[r2SCAN+D4] LiO2 [Pa-3], (001) surface, 4.8 Å film: density of states within about 0.2 eV of the Fermi energy = 0.869 states/eV per atom
[HSE06] SnGe2Si3N8 [Imm2]: calculated largest gap near EF = 3.551 eV, calculated E_gap (HOMO-LUMO) = 3.551 eV
[HSE06] RbCdIrCl6 [P312], (11-20) surface, 13.0 Å film: calculated E_gap = 2.53 eV
[HSE06] Au4In5Sn3 [I-42m]: mean atomic volume = 24.3 Å^3/atom
[PBEsol] K2TeSe3 [P21/c], (001) surface, 12.5 Å film: calculated Eg (direct) = 1.781 eV
[MACE-MPA-0 (machine-learned potential)] TaCoCuAl [F-43m], (110) surface, 6.3 Å film: surface formation energy = 1.94 J m-2
[HISS] BaFe₂H₆ [P6/mmm, No. 191]: net magnetization = 0.62 μB/atom
[r2SCAN] Ga₃Hf₃Ta₂ [P3̄1m, No. 162], neutral antisite tantalum on the gallium sublattice, 48-atom supercell, referenced to the pure elements: formation enthalpy = 2.18 eV
[HSE06] AgCu₄Hf₄Pd₃ [I4mm, No. 107]: ΔEf = -0.47 eV atom⁻¹
[SOGGA] Fe₄Ni(0001) surface [R3̄m, No. 166], d_slab = 10.0 Å: net magnetization = 2.29 μB/atom
[HSE06] MoRh₃Zn₂ [P4/mmm, No. 123] (remark: doubtful: it includes the strain energy of another functional's geometry): ΔEf = -0.43 eV atom⁻¹
[PBEsol] ordered Mg₂In₂.₅Ga₀.₅, (001) slab, roughly 14 angstroms thick, using the ordered phase's crystallographic axes, outermost indium atoms replaced by lead: average nearest-neighbor distance = 3.019 Å, z_max − z_min of the atomic positions = 12.24 Å, substituent–host nearest-neighbor distance in the film = 3.063 Å
[PBEsol] HfZrO4 [I41/amd], (110) surface, 5.3 Å film: valence band maximum below the vacuum level = 4.23 eV
[HSE06] AsCuMg(112̄0) surface [P3m1, No. 156], d_slab = 6.2 Å (remark: doubtful: it includes the strain energy of another functional's geometry): surface formation energy = 0.65 J m-2
[r2SCAN] Au₃CuV₂ [Pm, No. 6]: density of states within about 0.4 eV of the Fermi energy = 0.690 states/eV per atom, spin polarisation near the Fermi level = 51.94 %, highest spin magnetic moment among all atomic sites = 1.910 Bohr magnetons
[rev-vdW-DF2] ordered Hf₀.₇₅Zr₀.₂₅S₀.₇₅Se₁.₂₅ [P1, No. 1], chlorine-for-selenium substitution (site 1 of 5), site fraction 1/10: substitution energy = -0.71 eV